Computed values

MgHgSe<sub>2</sub> in Cm, conduction electrons
functional: HSE06 + spin-orbit coupling
Seebeck coefficient at 600 K and a carrier concentration of 1e+18 cm⁻³: -336 μV/K
Seebeck coefficient at 600 K and a carrier concentration of 1e+19 cm⁻³: -156 μV/K
Seebeck coefficient at 600 K and a carrier concentration of 1e+20 cm⁻³: -49 μV/K

SrTa<sub>2</sub>O<sub>6</sub> in P-31m, conduction electrons
functional: r²SCAN + spin-orbit coupling
Seebeck coefficient at 900 K and a carrier concentration of 1e+18 cm⁻³: -867 μV/K
Seebeck coefficient at 900 K and a carrier concentration of 1e+19 cm⁻³: -669 μV/K
Seebeck coefficient at 900 K and a carrier concentration of 1e+20 cm⁻³: -471 μV/K
Seebeck coefficient at 900 K and a carrier concentration of 1e+21 cm⁻³: -277 μV/K

inverse spinel CuGa<sub>2</sub>O<sub>4</sub> in Imma, at 600 K
functional: DFT-r2SCAN
lattice thermal conductivity: 10 W m-1 K-1
lattice contribution to thermal conductivity in the isotopically pure limit: 10 W m-1 K-1
lattice thermal conductivity κ<sub>L</sub> for 100 nm grains: 6.4 W m-1 K-1
phononic thermal diffusivity: 2.7 mm²/s
constant-volume heat capacity: 3.76 MJ/(m³ K)
heat-capacity-weighted mean anharmonic linewidth relative to frequency (%): 3.0

Bi<sub>6</sub>SeO<sub>12</sub> in R-3
functional: DFT-r2SCAN
electron Fröhlich parameter α<sub>e</sub>: 3.09
polaron binding energy E<sub>pol</sub> (electron): 170 meV
Frohlich coupling strength for holes: 2.93
hole polaron binding energy: 162 meV
mean LO phonon frequency ω<sub>LO</sub>: 53 meV

MgAl<sub>2</sub>Cl<sub>8</sub> in C2/c
functional: r²SCAN+rVV10
max. phonon frequency: 577 1/cm
frequency of the highest longitudinal optical (LO) mode at the Γ point: 577 1/cm
DOS-weighted average phonon frequency ω<sub>av</sub>: 217 1/cm
equivalent Debye temperature for the first phonon frequency moment: 416 K
largest gap in the phonon spectrum: 90 1/cm
E<sub>ZPE</sub>: 40.4 meV per atom

KMnAs in P4/nmm
functional: r²SCAN+rVV10
phonon contribution to the Helmholtz free energy (T = 50 K): 26 meV per atom
phonon contribution to the Helmholtz free energy (T = 100 K): 22 meV per atom
phonon contribution to the Helmholtz free energy (T = 200 K): 1 meV per atom
phonon contribution to the Helmholtz free energy (T = 298 K): -31 meV per atom
phonon contribution to the Helmholtz free energy (T = 600 K): -173 meV per atom
phonon contribution to the Helmholtz free energy (T = 1000 K): -422 meV per atom

NbSe<sub>2</sub>Cl<sub>2</sub> in P-1
functional: r²SCAN+rVV10
per-axis rms displacement of Nb atoms from equilibrium at 298 K: 0.089 Å
per-axis rms displacement of Se atoms from equilibrium at 298 K: 0.112 Å
per-axis rms displacement of Cl atoms from equilibrium at 298 K: 0.110 Å

Gd<sub>7</sub>YO<sub>12</sub> in I2<sub>1</sub>2<sub>1</sub>2<sub>1</sub>, at 600 K
functional: DFT-r2SCAN
median phonon mean free path for heat conduction: 68 nm
median v<sub>g</sub> (heat carriers): 2.7 km/s
median lifetime of heat-carrying phonons: 21 ps

beta-Hf<sub>2</sub>O(PO<sub>4</sub>)<sub>2</sub>, hole carriers
functional: HSE06 + spin-orbit coupling
Seebeck coefficient at 900 K and a carrier concentration of 1e+18 cm⁻³: 792 μV/K
Seebeck coefficient at 900 K and a carrier concentration of 1e+19 cm⁻³: 594 μV/K
Seebeck coefficient at 900 K and a carrier concentration of 1e+20 cm⁻³: 396 μV/K
Seebeck coefficient at 900 K and a carrier concentration of 1e+21 cm⁻³: 203 μV/K

GeAs in R3m, at 600 K
functional: r²SCAN+rVV10
median group velocity of heat-carrying phonons along the direction of lowest thermal conductivity: 1.2 km/s
median heat-carrier lifetime in the least thermally conductive direction: 78 ps

BaVOF4 in Fdd2
functional: r²SCAN+U
phonon contribution to the Helmholtz free energy (T = 50 K): 53 meV per atom
phonon contribution to the Helmholtz free energy (T = 100 K): 50 meV per atom
phonon contribution to the Helmholtz free energy (T = 200 K): 36 meV per atom
phonon contribution to the Helmholtz free energy (T = 298 K): 13 meV per atom
phonon contribution to the Helmholtz free energy (T = 600 K): -95 meV per atom
phonon contribution to the Helmholtz free energy (T = 1000 K): -296 meV per atom

BaSr<sub>2</sub>O<sub>3</sub> in Immm
functional: DFT-r2SCAN
remark: without LO-TO splitting
highest Γ-point phonon frequency: 352 1/cm